Calculated properties

| crystal | symmetry | case | method | remark | In 3d core-level shift relative to the same site in the perfect crystal [eV] | In 3d core-level shift with respect to the site-averaged pristine bulk value [eV] |
|---|---|---|---|---|---|---|
| InGaZnO4 (IGZO) | P2/m | Li–vacancy complex (LiZn–VO), Ga and Zn ordered in rows, charge +1, on the O site with 1 Zn at 1.98 Å and 3 In at 2.15 to 2.17 Å, atom: In with 5 O at 2.10 to 2.21 Å, 2.4 Å from the defect | PBEsol ΔSCF on r2SCAN geometries | such values missed their lab check, which had only other elements | 0.69 | 0.67 |